(110)-oriented silicon with hydrogen surface termination outside the reaction site, band of the umbrella of SiH3 bonded to Ge (2 modes per cell) at the reacting site after the step Si2H6(g) → SiH3* + SiH3* (at two bonded surface atoms (bare Ge and bare Ge)), cell area 1.3 nm² / GGA-PBEsol (remark: not checked against measurements; the product may have lower forms) / infrared intensity (per cell, field normal to the surface): 140 km/mol
α-quartz SiO2(0001) with 9.7 F per nm², band of the Si-F stretch of F bonded to Si (the higher in wavenumber of 2 such; one mode per cell), cell area 1.4 nm² / GGA-PBEsol (remark: not checked against measurements) / infrared intensity (per cell, field normal to the surface): 440 km/mol